First-principles data

We ran DFT-PBEsol on Sn5Pt2 (R-3m, No. 166) and found that its energy of formation is -0.4 eV/atom.
We ran DFT-PBEsol on GaRuMg2 (P63/mmc, No. 194) and found that its energy of formation is -0.2 eV/atom.
We ran DFT (LDA) on CuAuPd3 (C2/c, No. 15) (remark: doubtful: it includes the strain energy of another functional's geometry) and found that its energy of formation is 0.0 eV/atom.
We ran r2SCAN+SOC on Zr8C4N (R-3m, No. 166) (remark: doubtful: it includes the strain energy of another functional's geometry) and found that its energy of formation is -1.0 eV/atom.